First-principles data

[r2SCAN] tetragonal Sc5Ni4In in P4/mmm, #123: elastic constant (C11) = 166 GPa, elastic constant (C12) = 70.2 GPa, elastic constant (C13) = 75.8 GPa, elastic constant (C33) = 148 GPa, elastic constant (C44) = 50.3 GPa, elastic constant (C66) = 47.2 GPa
[r2SCAN] monoclinic Pt3Al5Si in C2/c, #15: elastic constant (C44) = 51.5 GPa, elastic constant (C55) = 39.1 GPa, elastic constant (C66) = 52.8 GPa, elastic constant (C15) = 6.4 GPa, elastic constant (C25) = 0.8 GPa, elastic constant (C35) = -7.3 GPa
[r2SCAN] CaPtZn2Ga in Imm2: elastic constant (C11) = 90.8 GPa, elastic constant (C12) = 58.2 GPa, elastic constant (C13) = 86.2 GPa, elastic constant (C22) = 106 GPa, elastic constant (C23) = 77.4 GPa, elastic constant (C33) = 127 GPa
[r2SCAN] tetragonal Ba2CuAu3Ge4 in P-4m2, #115: elastic constant (C11) = 117 GPa, elastic constant (C12) = 44.9 GPa, elastic constant (C13) = 59.3 GPa, elastic constant (C33) = 108 GPa, elastic constant (C44) = 34.9 GPa, elastic constant (C66) = 26.9 GPa
[r²SCAN+rVV10] C16H14Cl2Cu2N2O2 in P21/c: elastic constant (C44) = 11.4 GPa, elastic constant (C55) = 10.4 GPa, elastic constant (C66) = 8.8 GPa, elastic constant (C15) = 8.8 GPa, elastic constant (C25) = -1.5 GPa, elastic constant (C35) = -1.4 GPa
[r²SCAN+rVV10] Ba3LaBiS6 in R-3c: elastic constant (C11) = 78.9 GPa, elastic constant (C12) = 31.9 GPa, elastic constant (C13) = 30.1 GPa, elastic constant (C33) = 99.9 GPa, elastic constant (C44) = 29.8 GPa, elastic constant (C14) = 4.8 GPa
[r2SCAN] orthorhombic LaY3Pt2 in Pmc21, #26: elastic constant (C44) = 10.1 GPa, elastic constant (C55) = 25.4 GPa, elastic constant (C66) = 28.0 GPa
[r2SCAN] monoclinic Sr3Pd3Ga in C2/m, #12: elastic constant (C44) = 21.6 GPa, elastic constant (C55) = 24.0 GPa, elastic constant (C66) = 24.0 GPa, elastic constant (C15) = -3.5 GPa, elastic constant (C25) = 2.5 GPa, elastic constant (C35) = -3.7 GPa
[r2SCAN] orthorhombic V2Zn in Fmmm, #69: elastic constant (C44) = 72.4 GPa, elastic constant (C55) = 102 GPa, elastic constant (C66) = 58.6 GPa
[r²SCAN+rVV10] monoclinic SnSb7 in Pm, #6: elastic constant (C11) = 90.1 GPa, elastic constant (C12) = 19.6 GPa, elastic constant (C13) = 18.3 GPa, elastic constant (C22) = 90.2 GPa, elastic constant (C23) = 34.1 GPa, elastic constant (C33) = 52.1 GPa
[r2SCAN] tetragonal FeNi12Si3 in P4/mmm, #123: elastic constant (C11) = 340 GPa, elastic constant (C12) = 170 GPa, elastic constant (C13) = 182 GPa, elastic constant (C33) = 334 GPa, elastic constant (C44) = 147 GPa, elastic constant (C66) = 144 GPa
[r2SCAN] hexagonal Rh7B3 in P63mc, #186: elastic constant (C11) = 386 GPa, elastic constant (C12) = 201 GPa, elastic constant (C13) = 201 GPa, elastic constant (C33) = 348 GPa, elastic constant (C44) = 47.3 GPa